First-principles data

rutile (titanium dioxide), substitutional Ru impurity at the Ti site; DFT-r2SCAN (remark: the spin is unsure); number of unpaired electrons per defect of charge +4 0.0; number of unpaired electrons per defect of charge +3 1; number of unpaired electrons per defect of charge +2 2; number of unpaired electrons per defect of charge +1 3; number of unpaired electrons per defect of charge 0 2; number of unpaired electrons per defect of charge -1 1